an O vacancy holding one H in amorphous In-Mg oxide (In:Mg = 5:1), charge 0, with H bonded to In at 1.82 Å, In at 1.97 Å, and 2.81 Å from the nearest O | r2SCAN (remark: a learned potential made the glass) | Bader charge of H -0.45 e
V_O–H complex with a single H in a-InGaZnO4 (quenched at 270 K/ps), charge 0, H coordinated by Ga at 1.66 Å and In at 2.06 Å, nearest-neighbour O of H at 2.54 Å | r2SCAN (remark: a learned potential made the glass) | Bader charge of H -0.39 e
H_O in a-InWO (In:W = 5:1), H attached to W at a distance of 1.72 Å, q = 0, no O closer to H than the one at 2.34 Å | r2SCAN (remark: a learned potential made the glass) | Bader charge of H -0.35 e
H atom trapped in an O vacancy in amorphous In-Ga-Sn-Zn oxide (In:Ga:Sn:Zn = 2:1:1:2), charge 0, H coordinated by Ga at 1.61 Å and In at 2.40 Å, nearest-neighbour O of H at 2.50 Å | r2SCAN (remark: a learned potential made the glass) | Bader charge of H -0.42 e
an O vacancy holding one H in amorphous Al-Sn-Zn oxide (Al:Sn:Zn = 1:2:4), charge 0, with H bonded to Zn at 1.78 Å, Sn at 1.93 Å, and 2.60 Å from the nearest O | r2SCAN (remark: a learned potential made the glass) | Bader charge of H -0.48 e